When the reaction O-H* + Mo(PhEt)2 → O-Mo(PhEt)(PhEt·H)* (Mo(PhEt)2 = bis(ethylbenzene)molybdenum) at a full inhibitor layer of acetic acid (bound by AcOH + OH* → C2H3O2* + H2O; 3.4 per nm²) on amorphous SiO2 with 4.1 OH per 100 Å² of surface (slab cell with a surface area of 1.45 nm²) is calculated with HSE06-D3(BJ)//r2SCAN+rVV10 (remark: not checked against measurements; a spectator ligand has slipped on or left its metal; one patch of a glass that a learned potential made; the slab has a lower form), the ETS relative to the separated reactants is 1.64 eV, the barrier height measured from the adsorbed state is 2.38 eV, the ETS(inhibited) − ETS(uninhibited), each at its best site is 1.73 eV and the reaction energy before product desorption, relative to the separated reactants is 1.57 eV.